Simulation summary

compound  system  functional  remark  result
free-standing (110) slab of tetragonal (P42/nmc) HfO₂ with 6 cation layers  indexed on a 3.6 × 3.6 × 5.2 Å cell, with 1 HCl taken up on each face per 26 Å² cell  r2SCAN on r2SCAN+rVV10 geometries  not checked against measurements; the film left that phase as it relaxed, and what it became depends on the search; the bare film was held to its symmetry  ΔE_ads per HCl vs. the bare slab (exothermic if negative) -3.069 eV
single N-for-O substitution in an amorphous oxide with cation composition In:Ga:Zn = 2:3:1  at an O site originally bonded to Ga at 1.83 Å, In at 2.01 Å, In at 2.33 Å  DD-PBE0  a learned potential made the glass; not checked against measurements, and a related check on crystals missed; one site in one model  ΔE for filling V_O with ½N₂ (q = 0 → -1, E_F = E_CBM, negative if favorable) 0.42 eV; ΔE for filling V_O with ½N₂ (q = +2 → -1, E_F = E_CBM, negative if favorable) -2.32 eV